Within LDA on r2SCAN+rVV10 geometries, a freestanding (110)-oriented cubic Fm-3m ZrO₂ thin film with a thickness of 8 cation layers (with 3 H2O taken up on each face per 36 Å² cell) (remark: not checked against measurements; the film left that phase as it relaxed, and what it became depends on the search; some molecules are loosely bound and turn easily; sensitive to the arrangement of H) is found to have a size of the vacuum-level shift from one face to the other of 0.00 eV.
a slab model of the antipolar orthorhombic Pbca HfO₂ (211) surface (free-standing, 5 cation layers) (indexed on a 10.0 × 5.2 × 5.0 Å cell, with 4 H2O taken up on each face per 89 Å² cell) was studied in r2SCAN on r2SCAN+rVV10 geometries (remark: not checked against measurements; sensitive to the arrangement of H), where its size of the vacuum-level shift from one face to the other equals 0.21 eV.
an isolated slab with 8 metal-atom layers built from bulk P21/c Hf₀.₅Zr₀.₅O₂ in the (-101) orientation (Hf and Zr in alternate planes, with 2 H2O taken up on each face per 35 Å² cell) was studied in PBEsol on r2SCAN+rVV10 geometries (remark: not checked against measurements; sensitive to the arrangement of H), where its size of the vacuum-level shift from one face to the other equals 0.00 eV.